First-principles data

Q: What does r2SCAN meta-GGA give for InAl2NAs2 (Cm, monoclinic) (at 12 GPa) (remark: without LO-TO splitting)?
A: The maximum zone-center phonon frequency (no LO-TO splitting) is 713 1/cm.

Q: What does DFT (PBEsol) give for CdGa4P4Se (R3m, rhombohedral) (+3.6% shear strain between [1-100] and [11-20]) (remark: without LO-TO splitting)?
A: The maximum zone-center phonon frequency (no LO-TO splitting) is 368 1/cm.

Q: What does HISS give for SrHfPt2 (P4/mmm, tetragonal)?
A: The volume per atom is 22 Å^3/atom.

Task: estimate the DFT (PBEsol) result for Y2C3N6 (C2/m, monoclinic).
Answer: isotropic shear modulus μ (Hill approximation) 45.37 GPa, polycrystalline Young's modulus (Hill) 119.5 GPa, Poisson's ratio (Hill) 0.317, longitudinal wave velocity of the polycrystalline aggregate 6.851 km s⁻¹, aggregate shear-wave velocity V_S 3.549 km s⁻¹ and Debye temperature Θ_D from the average sound velocity 509.8 K

Q: What does DFT-LDA give for SnTiSe2Te2 (P3m1, trigonal)?
A: The formation enthalpy is -0.5 eV per atom.

Q: What does r2SCAN meta-GGA give for Mg3GeO (Pm-3m) (remark: without LO-TO splitting)?
A: The maximum zone-center phonon frequency (no LO-TO splitting) is 432 1/cm.

Q: What does GW (G0W0 from PBE) give for ordered CaAs0.25P2.75 (P1, triclinic)?
A: The calculated minimum vertical band gap is 1.986 eV.

Q: What does HSE06 hybrid DFT give for CaSc3N (Pm-3m, cubic)?
A: The DOS within ~0.2 eV of E_F is 1.089 states/eV per atom, the stiffness matrix element C11 is 53.26 GPa, the stiffness matrix element C12 is 84.61 GPa and the stiffness matrix element C44 is 52.97 GPa.

Q: What does HSE06 hybrid DFT give for Sc3Ni2Ga (P4/mmm, tetragonal)?
A: The DOS within ~0.2 eV of E_F is 0.445 states/eV per atom, the isotropic shear modulus μ (Hill approximation) is 58.19 GPa, the polycrystalline Young's modulus (Hill) is 146.7 GPa, the stiffness matrix element C11 is 188.7 GPa, the stiffness matrix element C12 is 55.47 GPa and the stiffness matrix element C13 is 62.35 GPa.

Task: estimate the r2SCAN meta-GGA result for ordered V2In0.5Ga0.5 (C2/m, monoclinic).
Answer: volume per atom 15 Å^3/atom

Q: What does HSE06 hybrid DFT give for ordered Hg0.75Zn0.25Te (I-42m, tetragonal)?
A: The volume per atom is 34 Å^3/atom.

Task: estimate the DFT (PBEsol) result for GaAl2P3 (P3m1) (+1% uniaxial strain along [0001]).
Answer: lattice constant a 3.854 Å, c-axis lattice parameter 9.550 Å, calculated density 2.929 g/cm3, mean nearest-neighbour distance 2.366 Å, distance from gallium to the closest atom in its first coordination shell 2.365 Å and distance from Ga to its farthest first-shell neighbor 2.371 Å